Crystal	Symmetry	Method	Result
C2 N2 Ni1 S2	C2/m, no. 12	r2SCAN+rVV10	G 16 GPa; tensile modulus 42 GPa
Ba1 Cu1 Te3 Y1	Cmcm, no. 63	an optimally tuned hybrid (PBE-based)	tuned short-range exact-exchange mixing parameter 35.7 %; quadratic spread of the Wannier function used to tune the functional 3.21 Å²